DFT results

Within r²SCAN, cubic CsPbBr3 [Pm-3m] (-4.5% uniaxial strain along [001]) is found to have an electron effective mass of 0.22 m_e. hexagonal vanadium diboride ((0001) plane strained biaxially by -2.4%) was studied in WC, where its DOS near E<sub>F</sub> (about ±0.2 eV) equals 0.423 states/eV per atom, its avg. Fermi velocity v<sub>F</sub> equals 4.825 10⁵ m/s, its E<sub>strain</sub> equals 22.14 meV/atom and its mean biaxial stress (tension positive) equals -19.46 GPa. Within MS1, BiSbO2Se [Cmmm] (-1.5% biaxial strain in the (001) plane) is found to have a calculated E<sub>g</sub> of 0.00 eV. V<sub>2</sub>In [Cmcm, No. 63] was studied in LDA (remark: without LO-TO splitting), where its ω<sub>max</sub>(Γ) equals 312 1/cm.